DFT results

Calculations on CuInZrSe$_3$ in Cmcm with r2SCAN+rVV10 yield a crystal density of 6.16 g/cm^3, a formation energy ΔE$_{cp}$ relative to the most competing phases of 40 meV atom⁻¹ and a cohesion energy of 4.44 eV per atom. With PBE0, we obtain for TcSi$_{15}$N$_{32}$ in R-3 (remark: the magnetic order is undecided) a net spin moment of 0.1 Bohr magnetons per atom. Calculations on the Ge$_{12}$O$_3$N$_{14}$(100) surface in Cm with r2SCAN+rVV10 yield a surface energy per unit area of 1.2 J/m^2. Calculations on Zn6SnO8 in Fm-3m with r2SCAN meta-GGA yield a crystal density of 6.65 g/cm^3, a formation energy ΔE$_{cp}$ relative to the most competing phases of 139 meV atom⁻¹ and a cohesion energy of 3.87 eV per atom.